Simulation summary

cyclo[C(CH2CH3)CH2CHCHCHCH] surface species on ruthenium (10-15) / optB88-vdW//rev-vdW-DF2 (remark: the same calculation in rev-vdW-DF2 missed its lab check) / formation energy relative to CH4(g) and H2(g): 4.74 eV
oxygen interstitial in low-density a-InGaZnO4 with a density of 4.75 g cm⁻³, at a site where it rests at charge 0 as a peroxide ion, with O bonded to Ga at 1.94 Å, Zn at 2.21 Å, and O bonded to Ga at 2.05 Å, In at 2.21 Å, Fermi level at the conduction band minimum, against ½O2 / HISS (remark: a learned potential made the glass; not checked against measurements, and a related check on crystals missed; one site in one model) / formation energy in charge state 0: 0.74 eV
SiCl3 adsorbed on Rh(111) / RPBE//rev-vdW-DF2 (remark: the same calculation in rev-vdW-DF2 missed its lab check) / E_f [HCl(g)/SiH4(g)/H2(g) reference]: -2.77 eV
SiHOH adspecies on the Si termination of Mo5Si3(110) / optB88-vdW//rev-vdW-DF2 (remark: the same calculation in rev-vdW-DF2 missed its lab check) / E_f [H2O(g)/SiH4(g)/H2(g) reference]: -1.62 eV